* Fe5PtPdNi3 (space group P4mm, no. 99): PET-OMat-S (machine-learned potential) E_form -0.07 eV per atom
* Mg5ZnSTe5 (space group P3m1): hybrid DFT (HSE06) (remark: doubtful: it includes the strain energy of another functional's geometry) E_form -1.02 eV per atom